## MnSn intermetallic in No. 191, (10-10)-oriented surface, 12.3 Å film
HSE06 hybrid DFT results
net magnetic moment μ: 1.94 μB/atom

## CaMgScIn intermetallic in No. 216, lithium on the magnesium site, 1 in 8
PET-OMat-S (machine-learned potential) results
substitution energy E_sub: 0.03 eV

## indium gallium selenide In3GaSe4 in No. 25, mercury on the gallium site, 1 in 4
DFT-LDA results
remark: doubtful: it includes the strain energy of another functional's geometry
substitution energy E_sub: 1.04 eV

## ScZrAl intermetallic in No. 107, tantalum on the zirconium site, 1 in 9
HSE12s results
DOS near EF (about ±0.4 eV): 0.577 states/eV per atom

## wolframite-type scandium tantalate, selenium on the tantalum site, 1 in 4
DFT-LDA results
total spin moment per cell: 0.975 μ_B
largest single-site spin moment (m_max): 0.146 μ_B

## sodium zirconium vanadium fluoride NaZr2VF11 in No. 12, molybdenum on the vanadium site, 1 in 4
DFT (PBEsol) results
remark: doubtful
theoretical widest band gap in the vicinity of the Fermi level: 0.585 eV

## potassium manganese sulfide K2Mn3S4 in No. 13, neutral interstitial potassium, 36-atom cell
DFT-LDA results
remark: not the ground state
total spin moment per cell: 59 μ_B
largest single-site spin moment (m_max): 4.486 μ_B

## zirconium nickel boride ZrNi5B2 in No. 71, (100)-oriented surface, 5.1 Å film
r2SCAN+SOC results
theoretical energy gap: 0.00 eV

## Be12Pd intermetallic in No. 139, cadmium on the palladium site, 1 in 4
r2SCAN meta-GGA results
substitution energy E_sub: 3.37 eV

## zinc cyanamide (ZnCN2) in No. 166, (11-20)-oriented surface, 9.7 Å film
DFT (PBEsol) results
specific surface energy: 0.43 J m⁻²

## HgBa2PSb in No. 11, (100)-oriented surface, 7.6 Å film
HSE06 hybrid DFT results
average nearest-neighbor distance: 2.848 angstrom
vertical distance between the film's topmost and bottommost nuclei: 5.528 angstrom
separation of the closest pair of atoms: 2.503 angstrom

## Ba3Ca intermetallic in No. 225, neutral calcium vacancy, 32-atom cell
DFT (PBEsol) results
avg. 1NN radial relaxation around the defect (+ outward, − inward): -0.119 angstrom
maximum host-atom displacement Δr_max: 0.233 angstrom